DFT results

1. lithium scandium selenide LiSc3Se4 in I4/mmm, (100) facet: r2SCAN meta-GGA (remark: on (100), next to Sc) barrier to splitting adsorbed NH3 in r2SCAN 1.99 eV, barrier to splitting gaseous NH3 in r2SCAN 1.03 eV, energy of NH3's fragments side by side in r2SCAN -0.58 eV, transition-state energy for splitting NH3 in r2SCAN 1.031 eV
2. Ag2BeGeS4 in I-4: HSE06 hybrid DFT computed band gap 2.70 eV